Calculated properties

With PBE, we obtain for a zinc dopant on a gallium site (Zn_Ga) in trigonal ScInGaN3 in No. 156 (1 of 4 replaced) a unit-cell parameter a of 3.428 Å, a lattice parameter c of 8.389 Å, an average distance from the dopant site to its 4 nearest neighbors of 2.106 Å and a relative change in volume per atom of 0.405 %.

With MACE-MPA-0 (machine-learned potential), we obtain for orthorhombic SnGe2SiO8 in No. 44 a GH of 121.5 GPa, a Young's modulus (Voigt–Reuss–Hill average) of 305.9 GPa, a ν_VRH of 0.259, a longitudinal acoustic velocity (polycrystalline average) of 8.008 km/s, a transverse sound velocity vt of the polycrystalline aggregate of 4.569 km/s and a Debye temperature derived from elastic moduli of 702.0 K.

Calculations on a boron dopant on a carbon site (B_C) (site 1 of 2) in trigonal Si2CGe in No. 156 (1 of 8 replaced) with PBE yield a D(E) averaged from about 0.4 eV below to about 0.4 eV above EF of 0.135 states/eV per atom.

Calculations on monoclinic ordered TiSi0.5Ge0.5 in No. 12 with PBE yield a minimum atomic pair distance r_min of 2.614 Å.

Calculations on a neutral carbon vacancy defect (Vac_C) in cubic Ge7C in No. 215 (32-atom supercell) with PBE+D3(BJ) yield a D(E) averaged from about 0.4 eV below to about 0.4 eV above EF of 0.299 states/eV per atom.

With PBEsol, we obtain for rhombohedral magnesium germanium nitride in No. 160 a unit-cell parameter a of 3.199 Å and a lattice parameter c of 16.20 Å.

Calculations on a (100)-oriented monoclinic silver surface in No. 12 (slab thickness = 8.8 Å) with EAM (force field) yield an E_surf of 1.1 J/m². As measured, Ag (Fm-3m) has a mean surface energy of 1.14 J/m² (crystal-vapour).

With PET-MAD-S 1.6 (machine-learned potential), we obtain for a neutral Ca vacancy in C15 CaPt2 in Fd-3m (24-atom cell, Ca-rich) a defect formation enthalpy ΔHf of 3.0 eV.